compound & system & functional & remark & thermodynamically stable charge state with E$_{F}$ at the valence band maximum of amorphous InGaZn$_{4}$O$_{7}$ [e] \\
\hline
V_O with 2 N substituting for 2 adjacent O, near the amorphous HfO$_{2}$/amorphous InGaZn$_{4}$O$_{7}$ interface & 0.2 Å into the a-HfO$_{2}$ from interface 1 & HISS & one site in one model; shallow levels aren't counted; involves a charge at which two N have bonded as N2 or its anion; the defect moves or rebonds away from this site; its depth differs with its charge & 6 \\